{"compound": "Ba3Al2N4", "space_group": "Pnma", "method": "DFT-r2SCAN", "formation energy per atom [eV per atom]": -1.12}
{"compound": "trigonal VGa2CoTe6", "space_group": "No. 164", "method": "r2SCAN+rVV10", "formation energy per atom [eV per atom]": -0.33}
{"compound": "orthorhombic CoVAs", "space_group": "No. 62", "method": "DFT-r2SCAN", "formation energy per atom [eV per atom]": -0.44}
{"compound": "Mn2GeTaSe6", "space_group": "R-3", "method": "r2SCAN+rVV10", "formation energy per atom [eV per atom]": -0.70}
{"compound": "monoclinic OsNaSiO5", "space_group": "No. 15", "method": "DFT-r2SCAN", "formation energy per atom [eV per atom]": -2.04}
{"compound": "monoclinic NbTi2NiN5", "space_group": "No. 8", "method": "DFT-r2SCAN", "formation energy per atom [eV per atom]": -1.10}
{"compound": "CrTiO3", "space_group": "P-1", "method": "r2SCAN+U", "formation energy per atom [eV per atom]": -2.75}
{"compound": "monoclinic Sn2In2S5", "space_group": "No. 11", "method": "r2SCAN+rVV10", "formation energy per atom [eV per atom]": -0.61}
{"compound": "monoclinic Al2Sr3As4", "space_group": "No. 15", "method": "DFT-r2SCAN", "formation energy per atom [eV per atom]": -1.17}
{"compound": "SbAs", "space_group": "P2/m", "method": "DFT-r2SCAN", "formation energy per atom [eV per atom]": 0.02}
{"compound": "hexagonal Nb3YO6", "space_group": "No. 182", "method": "DFT-r2SCAN", "formation energy per atom [eV per atom]": -2.99}
{"compound": "rhombohedral ZrO7N2", "space_group": "No. 148", "method": "r2SCAN+rVV10", "formation energy per atom [eV per atom]": -1.28}
{"compound": "triclinic Al3CO2", "space_group": "No. 1", "method": "r2SCAN+rVV10", "formation energy per atom [eV per atom]": -1.85}
{"compound": "orthorhombic Ga5BaSi3", "space_group": "No. 57", "method": "DFT-r2SCAN", "formation energy per atom [eV per atom]": -0.20}
{"compound": "triclinic Sr5BaAs3", "space_group": "No. 1", "method": "DFT-r2SCAN", "formation energy per atom [eV per atom]": -1.09}
{"compound": "HfZr5W2Re10", "space_group": "R3m", "method": "DFT-r2SCAN", "formation energy per atom [eV per atom]": -0.36}